Simulation summary

We ran r2SCAN on CsCN3O6 (P21/c) and found that its N–O nearest-neighbor distance is 1.23 Å, its C–N nearest-neighbor distance is 1.39 Å and its Cs–O nearest-neighbor distance is 3.07 Å.